Calculations on C₁₂H₆Li₂O₄ (dilithium naphthalenedicarboxylate) (P2₁/c) with r²SCAN+rVV10 yield a hole effective mass along [010] of 1.4 m_0 and a hole effective mass along the c axis of 5.9 m_0.

With DFT (r2SCAN), we obtain for Y₂SCl₄ (C2/c) a hole effective mass along the c axis of 0.76 m_0, a hole effective mass along [010] of 21 m_0 and a hole effective mass along a* of 30 m_0.

With r²SCAN+U, we obtain for NH₄FeMo₂O₈ (Pnma) a hole effective mass along the c axis of 1.7 m_0, an a-axis hole mass mh,a of 6.9 m_0 and a hole effective mass along [010] of 26 m_0.

With r²SCAN+rVV10, we obtain for Na₂In₂GeSe₆ (Cc) a hole mass 3° off [101] of 0.49 m_0, a hole mass 4° off [101̄] of 8.0 m_0 and a hole effective mass along [010] of 18 m_0.

With DFT (r2SCAN), we obtain for Gd₂O₂(SO₄) (C2/c) a hole effective mass along [010] of 1.6 m_0 and a hole effective mass along the c axis of 2.4 m_0.

With r²SCAN+rVV10, we obtain for C12H11Cl2MnN5O (Cc) a hole effective mass along the c axis of 6.4 m_0.

With DFT (r2SCAN), we obtain for CaAl2Si2O8 (P-3c1) a mh (∥ ab) of 5.1 m_0 and a hole effective mass along the c axis of 1.6 m_0.

Calculations on palladium neptunium iodide (PdNpI₆) (C2/m) with r²SCAN+rVV10 yield a hole effective mass along the c axis of 0.73 m_0, a hole effective mass along a* of 17 m_0 and a hole effective mass along [010] of 41 m_0.

Calculations on chromium molybdenum oxide (CrMoO₃) (R3̄) with r²SCAN+U yield a mh (∥ ab) of 5.4 m_0 and a hole effective mass along the c axis of 5.1 m_0.

With r²SCAN+rVV10, we obtain for SrMo₂O₅(SeO₃)₂ (P1̄) a hole mass 7° off [101̄] of 2.2 m_0, a hole mass 9° off [101] of 3.1 m_0 and an effective mass of holes at 10° to the ac-plane normal of 11 m_0.

With r²SCAN+rVV10, we obtain for Rb₂(OH)I (P2₁/m) a hole effective mass along [010] of 0.62 m_0 and a hole effective mass along the c axis of 3.3 m_0.

Calculations on rubidium strontium platinum oxide (Rb₃Sr₂PtO₆) (C2/m) with DFT (r2SCAN) yield a hole mass 8° off the a-axis of 2.0 m_0 and a m* of holes at 8° from the normal to (001) of 10 m_0.

With r²SCAN+rVV10, we obtain for C₉H₁₂N₄S (P1̄) a hole effective mass mh* at 3° from [001] of 9.1 m_0.

Calculations on C₁₂H₈CoN₄O₂ (P2₁/c) with r²SCAN+rVV10 yield a hole effective mass along a* of 11 m_0.

With r²SCAN+rVV10, we obtain for cesium gold bromide (CsAuBr₂) (R3̄m) a mh (∥ ab) of 5.7 m_0 and a hole effective mass along the c axis of 1.1 m_0.

Calculations on rubidium potassium manganese fluoride (RbK₂Mn₂F₇) (I4/mmm) with r²SCAN+U yield a mh (∥ ab) of 28 m_0.

Calculations on Zn₂NBr (Pna2₁) with DFT (r2SCAN) yield an a-axis hole mass mh,a of 0.72 m_0, a hole effective mass along [010] of 1.4 m_0 and a hole effective mass along the c axis of 30 m_0.

Calculations on C11H11NO3 (P-1) with r²SCAN+rVV10 yield a hole effective mass mh* at 4° from [001] of 4.8 m_0 and a hole mass 15° off [11̄0] of 47 m_0.

Calculations on RbHgF (P4/nmm) with r²SCAN+rVV10 yield a mh (∥ ab) of 0.92 m_0 and a hole effective mass along the c axis of 1.2 m_0.

With DFT (r2SCAN), we obtain for calcium copper oxide (CaCu₃O₄) (Cmmm) an a-axis hole mass mh,a of 0.61 m_0 and a hole effective mass along [010] of 0.63 m_0.

Calculations on sodium magnesium indium chloride (NaMg₂In₂Cl₇) (C2/m) with r²SCAN+rVV10 yield a hole effective mass along [010] of 0.95 m_0 and an a-axis hole mass mh,a of 1.2 m_0.

Calculations on PbFe3(P2O7)2 (P21/c) with r²SCAN+U yield a hole effective mass along [010] of 16 m_0.

With DFT (r2SCAN), we obtain for SrLa₇Cu₃ZnO₁₆ (P1) a hole mass 11° off the a-axis of 3.1 m_0, a hole mass 13° off [011̄] of 3.5 m_0 and a hole mass 15° off [011] of 14 m_0.

With r²SCAN+U, we obtain for rubidium manganese uranium oxide (Rb₂MnU₃O₁₁) (R3̄c) a mh (∥ ab) of 3.8 m_0 and a hole effective mass along the c axis of 4.7 m_0.